{"compound": "clean β-Ga2O3(010)", "system": "reaction Ga* + MoF6(g) → [1 Mo in Ga's place, with 3 F adsorbed]* + GaF3(g) at a top Ga atom (originally bonded to 3 O), surface area of 1.37 nm² per cell", "method": "r2SCAN+rVV10", "remark": "not checked against measurements; the surface is metastable, as it has a lower form", "reaction energy for the conversion step [eV]": -3.88}
{"compound": "bare Mo(110)", "system": "reaction HfCpCl3 → C5H4Cl3Hf* + H* (by C-H scission; HfCpCl3 = trichloro(cyclopentadienyl)hafnium), 1.12 nm² cell, gas at 10 Pa", "method": "transition-state theory on rev-vdW-DF2//r2SCAN+rVV10", "remark": "this method missed its lab check on sticking probabilities; a lower path may exist; other bonds change too; with estimated vibrations", "log10 k_r (reverse reaction, k_r in s⁻¹) at 250 °C": 5.9, "log10 of the reaction probability per impingement at T = 250 °C": 0.0}
{"compound": "the reaction cyclo[C(C(CH)(CH3))CHCHC(CH3)CHCH]* → cyclo[C(C(C)(CH3))CHCHC(CH3)CHCH]* + H* on Ru(0001)", "method": "optB88-vdW//rev-vdW-DF2", "remark": "the same calculation in rev-vdW-DF2 missed its lab check", "activation barrier relative to the adsorbed reactant [eV]": 0.40}
{"compound": "clean W(110)", "system": "reaction AlEt3 → AlEt2* + Et* (AlEt3 = triethylaluminium) at a full inhibitor layer of aniline (bound by aniline → C6H6N* + ½ H2; 2.0 per nm²), A = 1.48 nm² per cell", "method": "optB88-vdW//r2SCAN+rVV10", "remark": "not checked against measurements", "TS energy relative to separated reactants [eV]": -1.45, "E_TS − E_IS, with the adsorbed state as initial state (IS) [eV]": 0.58, "shift of the transition-state energy by the inhibitor, inhibited less uninhibited surface, each at its best site [eV]": 0.70, "ΔE_rxn (separated reactants → adsorbed products) [eV]": -2.21}
{"compound": "the aqueous oxidation of the Si-Si bond of SiF3-SiH3 (a cluster model of silicon) by HO2⁻", "system": "3 further explicit waters, etchant at 1 mol/L, an alternative to the lowest path found, multistep oxidation", "method": "ωB97M-V/SMD//B3LYP-D4", "remark": "this method missed its lab check", "largest free energy barrier at 25 °C measured from the reactants or any preceding minimum [kJ mol⁻¹]": 66.2}
{"compound": "bare C54-TiSi2(001)", "system": "reaction [C4H9O3P]* + Ru(tmm)(CO)3 → [C4H9O3P]Ru(tmm)(CO)2* + CO (Ru(tmm)(CO)3 = tricarbonyl(trimethylenemethane)ruthenium) at a full inhibitor layer of butylphosphonic acid (bound by BuPO3H2 → PC4H10O3* + H*; 3.8 per nm²), 1.57 nm² cell, gas at 10 Pa", "method": "transition-state theory on r2SCAN+rVV10", "remark": "not checked against measurements; the slab has a lower form; with estimated vibrations", "Arrhenius activation energy of the reaction from the adsorbed state at 250 °C [eV]": 2.21, "log10 of the pre-exponential factor for the reaction from the adsorbed state in s⁻¹ at 250 °C": 11.4, "log k (base 10, k in s⁻¹) for the surface reaction from the adsorbed state at 250 °C": -9.9, "log10 k_r (reverse reaction, k_r in s⁻¹) at 250 °C": 10.2, "log10 of the reaction probability per impingement at T = 250 °C": -21.5}
{"compound": "gaseous Ru(C2H4)(CO)⁻", "system": "anion of: carbonyl(ethylene)ruthenium", "method": "ωB97M-V//ωB97X-D3(BJ)", "spin degeneracy of the electronic ground state": 2}
{"compound": "low quartz (SiO2)", "system": "silicon-site vacancy next to the hydrogen interstitial, charge +1, spin 1, about C1 symmetry, nucleus: Si with 4 O at 1.58 to 1.69 Å, 3.9 Å from the atom with the most spin", "method": "DD-PBE0 on HSE06 geometries", "remark": "the isotropic part lacks core polarization", "²⁹Si isotropic hyperfine coupling constant [MHz]": -0.02, "anisotropic part b of the silicon-29 hyperfine interaction (where A∥ = a + 2b) [MHz]": -0.31}
{"compound": "amorphous In-Ga-Zn oxide (In:Ga:Zn = 4:1:1)", "system": "In atom (neighbours O at 2.11, 2.12, 2.14, 2.26, 2.32 and 2.38 Å; H at 2.20 Å; nearest metal In at 3.24 Å; 2.2 Å from the defect) at interstitial H (charge 0; as H on metal; nearest metals In at 2.2 Å, In at 2.6 Å, Ga at 2.6 Å, In at 2.7 Å and In at 3.0 Å)", "method": "r²SCAN", "remark": "a learned potential made the glass; the structure isn't a minimum in HSE06; this method's Ga and In couplings were 30 to 70% too small in two measured radicals; the isotropic part lacks core polarization; this form is never the stable one in HSE06", "a_iso(¹¹⁵In) [MHz]": -374, "¹¹⁵In A-tensor principal value (smallest by absolute value) [MHz]": -357, "second-strongest principal hyperfine coupling to the indium-115 nucleus [MHz]": -380, "largest-magnitude eigenvalue of the In-115 hyperfine matrix [MHz]": -384}
{"compound": "C", "space_group": "Fd-3m", "system": "cleavage on the (110) plane, cut between atomic planes 1.26 Å apart", "method": "r²SCAN", "tensile stress across the cleavage plane when rigidly opened by 0.15 Å [GPa]": 76.5, "tensile stress across the cleavage plane when rigidly opened by 0.3 Å [GPa]": 114.6, "tensile stress across the cleavage plane when rigidly opened by 0.45 Å [GPa]": 129.3, "tensile stress across the cleavage plane when rigidly opened by 0.53 Å [GPa]": 131.1, "tensile stress across the cleavage plane when rigidly opened by 0.6 Å [GPa]": 130.2, "tensile stress across the cleavage plane when rigidly opened by 0.8 Å [GPa]": 119.8}
{"compound": "fourth transition state in the aqueous cleavage of the Si-N bond of Si(OSiH3)2(NH2)-NHSiH3 (a cluster model of silicon oxynitride) by water (helped by H3PO4)", "system": "3 further explicit waters, etchant at 1 mol/L, associative path; at this point: 2 H transfers", "method": "B3LYP-D4/C-PCM", "Si–N distance to the leaving group [Å]": 1.969, "imaginary-mode frequency ν_i (magnitude) [cm-1]": 153}
{"compound": "a-InGaZnO (In:Ga:Zn = 1:2:1)", "system": "O atom (bonded to 1 In, 1 Ga and 2 Zn; 3.87 Å from the defect) at interstitial H (charge -1; as H on metal; nearest metals Ga at 1.6 Å, Zn at 2.1 Å, Ga at 2.7 Å, Ga at 3.1 Å and Ga at 3.2 Å)", "method": "HSE06 on r2SCAN geometries", "remark": "such values missed their lab check; a learned potential made the glass; usually not the lowest form at this charge; includes a lasting rearrangement of the glass", "¹⁷O quadrupole coupling constant (C_Q) [MHz]": -2.72}